DFT results

La6IrTe2 [P31m], P substituting for Te, 1 in 6 / rev-vdW-DF2 / DOS within ~0.4 eV of EF: 0.995 states/eV per atom
As1 Fr1 Zn1(11-20) surface [P-6m2], 6.4 Å film / PET-MAD-S 1.6 (machine-learned potential) / surface energy γ: 0.33 J/m²
Al7 Co3 Ni2 Pt2 [P2/m] / HSE / net magnetization: 0.30 μB per atom
Co1 V11(001) surface [Immm], 6.1 Å film / MEAM (force field) / surface energy γ: 2.58 J/m²
CdO [Pm-3n], (111) surface, 7.2 Å film / HSE / mean nearest-neighbour (NN) spacing: 2.111 Å / extent of the slab's atomic coordinates along the surface normal: 5.399 Å / closest atom–atom distance: 2.059 Å
Cu2SiS3 [Cmc21], Co substituting for Si, 25% Co / PBEsol+U (remark: doubtful: the moment doesn't fit the electron count, so bands are partly filled on this k-mesh) / net magnetic moment of the simulation cell (spin only): 3.107 Bohr magnetons / maximum spin magnetic moment on a single atom: 2.423 Bohr magnetons
Bi1 In4 Sb3 [P-43m] / r²SCAN / enthalpy of mixing ΔH_mix from the F-43m end members InSb and InBi: 3.831 meV/atom
Ge1 In1 O3 [P-31m], Sn dopant on a Ge site (Sn_Ge), 1 in 6 / MACE-MPA-0 (machine-learned potential) / ΔE_sub: 0.50 eV
Pt1 Sn1 Te1(100) surface [Pca2_1], 9.7 Å film / r2SCAN+SOC / workfunction: 4.60 eV
La1 O6 Sc2 Y1(110) surface [Pmn2_1], 9.3 Å film / HISS+SOC / ionization potential (IP): 6.19 eV
boron monoselenide [R3m], isolated sheet, 1 layer / HISS / calculated direct band gap: 4.791 eV / orientationally averaged effective hole mass (harmonic average): 0.207 m₀
Cs3GaF6 [R-3] / HISS+SOC / calculated direct band gap: 9.332 eV
La1 O8 Sc2 Y1 [Cm] / r²SCAN / mean atomic volume: 12.4 A^3/atom
Ca3Zn2Si4 [C2/m], (010) surface, 6.1 Å film / MACE-MPA-0 (machine-learned potential) (remark: doubtful: the cell's symmetry or starting geometry may have kept it from a lower structure) / surface energy γ: 0.98 J/m²
zero-dimensional perovskite Cs4PbBr6 [R-3c], Ga substituting for Pb, 1 in 4 / LDA / net magnetic moment of the simulation cell (spin only): 1 Bohr magnetons / maximum spin magnetic moment on a single atom: 0.436 Bohr magnetons
Cu1 In4 Li1 P2 S4 [Pmn2_1] / PET-OMat-S (machine-learned potential) / mean atomic volume: 23.7 A^3/atom
In3Al2P3Sb2 [R3m], (11-20) surface, 6.3 Å film / HSEsol / calculated VBM–CBM gap: 0.89 eV
Ca6RhPt [Amm2] / r2SCAN+SOC / DOS within ~0.4 eV of EF: 0.563 states/eV per atom
Hf3TiSe8, neutral Se vacancy (site 4 of 4) in a sheet, 36-atom cell, from the pure elements / HSE (remark: doubtful: it includes the strain energy of another functional's geometry) / formation energy E_f: 3.42 eV
Ta3Ge2 [P4/mbm] / optPBE-vdW (remark: doubtful: it includes the strain energy of another functional's geometry) / formation energy per atom: -0.21 eV per atom
Co5 Fe1(10-10) surface [P-62m], 3.7 Å film / r²SCAN / DOS within ~0.2 eV of EF: 0.942 states/eV per atom / maximum spin magnetic moment on a single atom: 2.804 Bohr magnetons
Hf4 N2 Si1 [Cmcm], neutral Si monovacancy (V_Si), 42-atom cell / GGA-PBEsol / DOS within ~0.4 eV of EF: 0.382 states/eV per atom
yttrium(III) bromide [R-3], isolated sheet, 1 layer / rVV10 (remark: doubtful) / orientationally averaged effective hole mass (harmonic average): 1.514 m₀
Bi1 K2 Rb1(11-20) surface [P-6m2], 9.3 Å film / r2SCAN+D4 / surface energy γ: 0.29 J/m²